Calculated properties

Calculations on FeSiB (C2/m) with a search for other structures (r2SCAN, from learned potentials' guesses) yield a height above the crystal of the lowest other structure that a search finds of -16 meV per atom.

Calculations on iron diboride (Pnma) with a search for other structures (r2SCAN, from learned potentials' guesses) yield a height above the crystal of the lowest other structure that a search finds of 25 meV per atom.

Calculations on AgMg2AlTe4 (I-42m) with a search for other structures (r2SCAN, from learned potentials' guesses) yield a height above the crystal of the lowest other structure that a search finds of 7 meV per atom.